Simulation summary

r2SCAN meta-GGA gives Ca2MgF6 (P42/mnm) (T = 300 K) an ω at 50% κph accumulation of 81 1/cm and an ω at 90% κph accumulation of 247 1/cm. r2SCAN + spin-orbit coupling gives hole-type charge carriers in ordered Ga0.8Al0.2Sb (R3m) (remark: The undoped crystal's own electrons and holes change the coefficient by 10 μV/K or more up to 10¹⁸ per cm³ at 600 K and up to 10¹⁹ at 900 K, and the second set's often at heavier doping and lower temperature too. Those values, of which some even have their sign reversed, hang on the gap, and on giving electrons and holes the same relaxation time. r2SCAN usually makes a gap too narrow. HSE06 gives these bands a gap of 0.76 eV) a thermoelectric power at 600 K and a carrier density of 1e+18 cm⁻³ of 434 uV/K, a thermoelectric power at 600 K and a carrier density of 1e+19 cm⁻³ of 289 uV/K and a thermoelectric power at 600 K and a carrier density of 1e+20 cm⁻³ of 121 uV/K. HSE06 hybrid DFT predicts that the XPS O 1s signal of wolframite-type ZnWO4 has an electron binding energy with the valence band edge Ev taken as zero of 526.74 eV. r2SCAN+U+rVV10 predicts that VTe (P4/nmm) (remark: without LO-TO splitting) has a top zone-centre optical mode of 259 1/cm. r2SCAN meta-GGA predicts that CdC2H3PO3·H2O (Pmn21) has a Kurtz–Perry effective second-harmonic generation coefficient dKP of 0.44 pm/V, a maximum SHG coefficient d for parallel pump and harmonic polarizations of 1.03 pm/V and a Miller's rule coefficient Δ of 0.076 pm/V. r2SCAN+rVV10 predicts that Sr3Se2S (P-3m1) (T = 600 K) has a third-order anharmonic force in classically sampled thermal configurations as a percent of the harmonic force of 26, a percentage share of four-phonon interactions in the scattering of heat-conducting phonons of 18 and a Wigner coherence term as a percentage of total κL of 5. r2SCAN meta-GGA gives ScGeNbO6 (P42nm) a Kurtz–Perry effective second-harmonic generation coefficient dKP of 4.14 pm/V, a maximum SHG coefficient d for parallel pump and harmonic polarizations of 7.28 pm/V and a Miller's rule coefficient Δ of 0.070 pm/V. r2SCAN + spin-orbit coupling predicts that n-type carriers in ordered In0.25Ga1.75O3 (P-1) has a thermoelectric power at 300 K and a carrier density of 1e+18 cm⁻³ of -319 uV/K, a thermoelectric power at 300 K and a carrier density of 1e+19 cm⁻³ of -140 uV/K and a thermoelectric power at 300 K and a carrier density of 1e+20 cm⁻³ of -37 uV/K. r2SCAN meta-GGA predicts that ZnAlAsS (R3m) (remark: signs depend on the cell's orientation) has an electro-optic coefficient r51 of -1.29 pm/V, an electro-optic coefficient r22 of -1.27 pm/V, an electro-optic coefficient r13 of -1.22 pm/V and an electro-optic coefficient r33 of 1.12 pm/V. r2SCAN+rVV10 gives K2PdBrCl3 (Amm2) (at 300 K) a third-order anharmonic force in classically sampled thermal configurations as a percent of the harmonic force of 23, a percentage share of four-phonon interactions in the scattering of heat-conducting phonons of 12 and a Wigner coherence term as a percentage of total κL of 16. r2SCAN meta-GGA gives Zn2SiO4-V (Imma) (at 600 K) a phonon frequency at 50% of cumulative κ_lat (grain size 100 nm) of 77 1/cm and a phonon frequency at 90% of cumulative κ_lat (grain size 100 nm) of 395 1/cm. r2SCAN + spin-orbit coupling predicts that NdCdGa (P-62m) (remark: The undoped crystal's own electrons and holes change the coefficient by 10 μV/K or more up to 10²⁰ per cm³ at 300 K, up to 10²¹ at 600 K and up to 10²¹ at 900 K, and the second set's often at heavier doping and lower temperature too. Those values, of which some even have their sign reversed, hang on the overlap, and on giving electrons and holes the same relaxation time. r2SCAN can close a real gap. In the DFT code and without spin-orbit coupling, HSE06 gives these bands no gap) has an intrinsic a-axis conductivity per unit relaxation time (σa/τ) at T = 300 K of 20 ×10¹⁸ per Ω m s, an intrinsic a-axis conductivity per unit relaxation time (σa/τ) at T = 600 K of 21 ×10¹⁸ per Ω m s, an intrinsic a-axis conductivity per unit relaxation time (σa/τ) at T = 900 K of 24 ×10¹⁸ per Ω m s, a relaxation-time-normalized electrical conductivity of the undoped crystal parallel to the c axis at 300 K of 81 ×10¹⁸ per Ω m s, a relaxation-time-normalized electrical conductivity of the undoped crystal parallel to the c axis at 600 K of 81 ×10¹⁸ per Ω m s and a relaxation-time-normalized electrical conductivity of the undoped crystal parallel to the c axis at 900 K of 86 ×10¹⁸ per Ω m s.